- rhombohedral CmAt₂ (space group R3m): r²SCAN+rVV10 in-plane (ab) electron effective mass 1.2 m₀, m_e*[001] 5.3 m₀
- tetragonal intermetallic W₄Mo₃ (space group I4/mmm): r²SCAN Drude plasma energy ħΩ_p 7.26 eV, root-mean-square Fermi velocity 8.57 ×10⁵ m/s, product of resistivity and mean free path 8.70 ×10⁻¹⁶ Ω m², minimum plasma frequency 7.19 eV, largest intraband plasma frequency 7.38 eV, resistivity × MFP along the best axis 8.25 ×10⁻¹⁶ Ω m²